r²SCAN+rVV10 run on HoSb (space group Fm3̄m, no. 225) finished: color coordinate L* = 68, CIELAB a* = 0.00, b* coordinate in CIELAB colour space = 1, CIELAB chroma = 1
r2SCAN run on Pd₆SnV (space group P4/mmm, no. 123) finished: 11 component of the elastic stiffness tensor in Voigt notation = 245 GPa, 12 component of the elastic stiffness tensor in Voigt notation = 138 GPa, 13 component of the elastic stiffness tensor in Voigt notation = 140 GPa, 33 component of the elastic stiffness tensor in Voigt notation = 240 GPa, 44 component of the elastic stiffness tensor in Voigt notation = 84.5 GPa, 66 component of the elastic stiffness tensor in Voigt notation = 86.3 GPa
r2SCAN run on CuGaSTe (space group I2₁2₁2₁, no. 24) finished: 44 component of the elastic stiffness tensor in Voigt notation = 42.3 GPa, 55 component of the elastic stiffness tensor in Voigt notation = 40.1 GPa, 66 component of the elastic stiffness tensor in Voigt notation = 45.7 GPa
r²SCAN+rVV10 run on C9H15N9OZn (space group Cc) finished: mean Zn Bader volume = 10.7 Å^3, mean C Bader volume = 8.3 Å^3, mean O Bader volume = 15.6 Å^3, mean N Bader volume = 12.6 Å^3, mean H Bader volume = 6.5 Å^3
r2SCAN run on BaGaGe₂Zn (space group I4̄m2, no. 119) finished: E_form = -0.4 eV/atom
r2SCAN run on MgPt₂Zn₂ (space group C2/m, no. 12) finished: absorption cross section per particle volume (C_abs/V) for a small sphere immersed in water, 400 to 700 nm = 23 μm²/μm³, absorption cross section per particle volume (C_abs/V) for a small sphere immersed in water, 700 to 1350 nm = 4.4 μm²/μm³
r²SCAN shifted to the HSE06 gap run on Li₅NpO₆ (space group C2/m, no. 12) finished: direct optical absorption onset E_onset at 1 μm⁻¹ = 3.03 eV, calculated energy difference ΔE (absorption onset minus band gap) = 0.08 eV, direct optical absorption onset E_onset at 10 μm⁻¹ = 4.13 eV, direct-transition absorption coefficient α(589 nm) = 0.00 per μm, limiting efficiency of a 0.5-micrometre-thick solar cell based on the direct absorption spectrum = 3.9 %
HSE06 run on LaSbTe (space group Pnma, no. 62) finished: calculated Eg (with SOC) = 0.13 eV
r²SCAN+rVV10 run on CrRb₂S₄Ti (space group Fddd, no. 70) finished: VBM-referenced center of mass of the occupied S 3p partial DOS = -3.25 eV
r²SCAN+U run on Eu₂FeO₆Sb (space group C2/m, no. 12) finished: net magnetization = 0.83 T, spin polarization at EF = 100 %
r2SCAN run on MgCo4P2 (space group P42/mnm) finished: bulk modulus B0 = 177 GPa
HSE06 run on B₁₄NaSc (space group Imma, no. 74) finished: calculated Eg = 1.1 eV